Simulation summary

Task: estimate the PET-OMat-S (machine-learned potential) result for AlGaAs₂ (Cm, #8) (Cm ordering, 44% unlike pairs).
Answer: formation energy -0.4 eV per atom

Q: What does PET-MAD-S 1.6 (machine-learned potential) give for V₂TiC₃ (P3̄m1, #164)?
A: The formation energy is -0.7 eV per atom.

Task: estimate the GW (G0W0@PBE) result for HfSnO₄ (Cmmm, #65).
Answer: calculated band gap 4.0 eV

Q: What does PBEsol+SOC give for NbMoC₂ (Pmm2, #25) (-0.5% equibiaxial strain in (001))?
A: The density of states within about 0.2 eV of the Fermi level is 0.635 states/eV per atom and the mean Fermi velocity is 3.526 10⁵ m/s.